{"formula": "Ba3FeO5", "sg": "Ibam, #72", "xc": "r2SCAN+U", "magnetic moment per atom [μB per atom]": 0.00}
{"formula": "Sr2(CN2)Cl2", "sg": "C2/m", "xc": "r2SCAN meta-GGA", "magnetic moment per atom [μB per atom]": 0.00}
{"formula": "NaAlO2", "sg": "I-42d", "xc": "r2SCAN meta-GGA", "magnetic moment per atom [μB per atom]": 0.00}
{"formula": "ScNb2Ga2", "sg": "P4/nmm, #129", "xc": "GGA-PBE", "magnetic moment per atom [μB per atom]": 0.00}
{"formula": "PdAu2In3", "sg": "Cmcm, #63", "xc": "r2SCAN meta-GGA", "magnetic moment per atom [μB per atom]": 0.00}
{"formula": "KZn2As2", "sg": "I4/mmm", "xc": "r2SCAN+rVV10", "magnetic moment per atom [μB per atom]": 0.00}
{"formula": "TbRh2CuB2", "sg": "Cmmm", "xc": "r2SCAN meta-GGA", "remark": "4f moments left out", "magnetic moment per atom [μB per atom]": 0.00}
{"formula": "SrCaOs4As4", "sg": "Cmmm", "xc": "r2SCAN meta-GGA", "magnetic moment per atom [μB per atom]": 0.00}
{"formula": "Co3B", "sg": "I-4, #82", "xc": "r2SCAN meta-GGA", "magnetic moment per atom [μB per atom]": 1.13, "expt.": "Co3B (Fe3C type, Pnma): saturation moment per atom = 0.833 μB"}
{"formula": "Ca4N3", "sg": "I-43d", "xc": "r2SCAN meta-GGA", "magnetic moment per atom [μB per atom]": 0.13}
{"formula": "Co2BeB2", "sg": "P4/mbm, #127", "xc": "r2SCAN meta-GGA", "magnetic moment per atom [μB per atom]": 0.36}
{"formula": "Mg2GeS4", "sg": "Pnma", "xc": "r2SCAN meta-GGA", "magnetic moment per atom [μB per atom]": 0.00}
{"formula": "CuFeF5", "sg": "C2", "xc": "r2SCAN+U", "remark": "the magnetic order is undecided", "magnetic moment per atom [μB per atom]": 0.57}
{"formula": "LiMnRe3O12", "sg": "R3, #146", "xc": "r2SCAN+U", "magnetic moment per atom [μB per atom]": 0.00}
{"formula": "Gd2NiSi2", "sg": "C2/m, #12", "xc": "r2SCAN meta-GGA", "remark": "the magnetic order is undecided", "magnetic moment per atom [μB per atom]": 3.00}
{"formula": "BaPt2Ge2", "sg": "P4/nmm, #129", "xc": "GGA-PBE", "magnetic moment per atom [μB per atom]": 0.00}